Mo(CO)6* dissociation into Mo(CO)5* and CO* on O-precovered Mo(321) (10.8 O/nm²), cell cross-section 1.67 nm^2
functional: harmonic transition-state theory on optB88-vdW//rev-vdW-DF2
remark: the same calculation in rev-vdW-DF2 missed its lab check on clean surfaces' barriers; the layer rearranges into a higher form than its reference, and a lower one may exist; any barrier to entering the layer is left out; may be too fast, as any rise to the separated fragments isn't counted
log10 of the probability of reaction per impinging gas molecule at 300 °C, provided the layer does not block it: -7.2

Zr(NMe2)4 adsorbed on bare wurtzite ZnO(10-10), coverage 0.54 per nm², intact
functional: RPBE-D3//r2SCAN+rVV10
remark: not checked against measurements
E_slab+ads − E_slab − E_ads,free: -3.85 eV

β-Si3N4 (10-10) surface without adsorbates, surface Si atom (bonded to 3 N, and to Cl of the adsorbate; 0.4 Å above the adsorbate-free surface's top heavy atom; Si-N 1.70 to 1.73 Å, Si-adsorbate Cl 2.04 Å) beside reacted SiCl4 (split into Cl2Si (on N) and 2 × Cl (on Si)), coverage 0.76 × 10¹⁴ cm⁻²
functional: r2SCAN on r2SCAN+rVV10 geometries
remark: other products may be lower
net Bader charge of the silicon atom in the ground state: 3.06 e
QTAIM charge of Si in the presence of the core hole, including the hole's charge: 2.94 e

O vacancy in amorphous In–Sb–O with a cation ratio In:Sb of 5:1, mean of the values at the individual sites
functional: r2SCAN + transition-state theory
remark: a learned potential made the glass; not checked against measurements
log10 vacancy hopping rate [s⁻¹], lowest-Ea jump, charge +2, 100 °C: 6.2
log10 vacancy hopping rate [s⁻¹], lowest-Ea jump, charge +2, 250 °C: 8.2
log10 vacancy hopping rate [s⁻¹], lowest-Ea jump, charge +2, 400 °C: 9.2

transfer of one hydrogen atom from SiH3Cl* to the surface, leaving SiH2Cl*, on NiSi(111) (Ni/Si-terminated, 1.7 preadsorbed CH2CHCH2/nm²), cell cross-section 1.16 nm^2
functional: optB88-vdW//rev-vdW-DF2
remark: the same calculation in rev-vdW-DF2 missed its lab check on clean surfaces' barriers; the barrier may be too low, as DFT didn't follow the whole path
barrier height from the adsorbed reactant to the transition state: 0.01 eV
reverse activation barrier from the separately adsorbed products: 1.25 eV
transition-state level on the energy profile, with the gas-phase reactant as zero: -0.43 eV

gaseous AlF(OH)2, name: fluorodihydroxoaluminium
functional: binary-encounter-Bethe (BEB) theory on G0W0 levels//ωB97X-D3(BJ)
remark: not checked against measurements
total electron impact ionisation cross-section at 200 eV: 6.42 Å²
total electron impact ionisation cross-section at 500 eV: 4.04 Å²
total electron impact ionisation cross-section at 1000 eV: 2.52 Å²

gas-phase fragmentation of the rearranged Mn(SiH3)(CO)4⁺ isomer to Mn(SiH3)(CO)3⁺ and CO
functional: ωB97M-V//ωB97X-D3(BJ)
remark: not checked against measurements; far from the other functionals; a ground state's spin is unsure
E_diss at 0 K: 0.78 eV

diffusion of the interstitial H along the coincidence interface of Si-terminated NiSi2(111) with Ti-terminated TiN(111), lattices matched 7:12 by surface cells, in-plane rotation 10.9°, TiN lattice strained to fit by -2.8% and -2.8%
functional: RPBE
remark: the same calculation in r2SCAN missed its lab check; an idealized interface
migration barrier Em, [-101] direction: 1.01 eV
migration barrier Em, [1-21] direction: 1.01 eV
migration barrier along the easiest direction, referenced to bulk: 0.83 eV
migration barrier in the easiest direction minus the bulk's, plus the segregation energy: -0.99 eV

missing O atom with H added, near the boundary of amorphous Al2O3 on amorphous SiO2, distance from interface 2 into the amorphous Al2O3: 1.2 Å
functional: HSE06
remark: one site in one model; a metastable level; this method missed its lab check
+1/0 CTL referenced to the VBM of amorphous Al2O3: 5.12 eV
0/-1 CTL referenced to the VBM of amorphous Al2O3: 3.22 eV

zinc-blende GaSb, Er-on-Ga substitution, uncharged defect, erbium relaxed away from the ideal site, effectively an interstitial with an adjacent vacancy
functional: r2SCAN + T-matrix
remark: not checked against measurements
lowest resonant phonon-scattering frequency, sharp or broad, from the scattering phase shifts: 1.1 THz

wurtzite AlN in P63mc, Fe on Al's site, charge +1, spin 2, about C3v symmetry, nucleus: Al with 4 N at 1.89 Å, 5.01 Å from the atom with the most spin
functional: HSE06
remark: the isotropic part lacks core polarization
aluminum-27 A-tensor principal value closest to zero: -0.65 MHz
intermediate-magnitude principal value of the ²⁷Al hyperfine tensor: -0.98 MHz
largest-magnitude principal value of the ²⁷Al hyperfine tensor: -0.98 MHz

molybdenite (MoS2) in P63/mmc, #194, Se-on-S substitution complexed with H in an interstitial position, 2H polytype, lattice parameters from experiment, C3v defect in the +1 charge state
functional: HSE06
hydrogen–sulfur bond distance in the defect center: 1.361 angstrom

aqueous cleavage of the Hf-O bond of Hf(OH)3-OY(OH)2(H2O) (a cluster model of doped or mixed HfO2) by water, microsolvated by 3 additional waters, hydrolysis in pure water
functional: ωB97M-V/SMD//B3LYP-D4
remark: this method missed its lab check; includes the metal's uptake of water; the metal may hold too few waters; forms with a further bridge, which can be much lower, were left out
transition-state Gibbs energy with respect to the separated reactants (Hf–O scission, 25 °C): -68.5 kJ mol⁻¹
relative free energy of the product complex (PC) at 25 °C, with the sum of the isolated reactants set to zero: -81.7 kJ mol⁻¹

reaction ZrCpCl3* → ZrCpCl2* + Cl* on Al-terminated D023-ZrAl3(110)
functional: r2SCAN+rVV10//rev-vdW-DF2
remark: the same calculation in rev-vdW-DF2 missed its lab check
barrier height from the adsorbed reactant to the transition state: 0.12 eV
transition-state level on the energy profile, with the gas-phase reactant as zero: -1.60 eV

a Si dangling bond (backed by two C and one N) with added OH near the interface of nitrided SiO2 on 4H-SiC(11-20), 0.7 Å into the 4H-SiC from interface 1
functional: r²SCAN
remark: one site in one model; the site was built around H, so may be tight; a lower structure may be missing; its depth differs with its charge; not checked against measurements
passivation reaction energy (negative if exothermic) exchanging atoms with O2 molecules and H2 molecules (Fermi level at mid-gap of 4H-SiC): -5.18 eV
passivation ΔE (exothermic negative) for reaction with H2O giving off 1/2 H2, Fermi level at gap center of 4H-SiC: -2.69 eV

bare TiN(100), surface Ti atom (bonded to 5 N, and to 2 C of the adsorbate; 0.3 Å above the adsorbate-free surface's top heavy atom) beside intact adsorbed RuCpEt(CO)2, coverage 0.86 per nm²
functional: r2SCAN+rVV10
minimum bond distance r_min(Ti–N): 2.18 angstrom
longest Ti–N bond: 2.43 angstrom
distance from Ti to the nearest C atom of the adsorbate: 2.24 angstrom
Ti-C bond length to adsorbate (max): 2.28 angstrom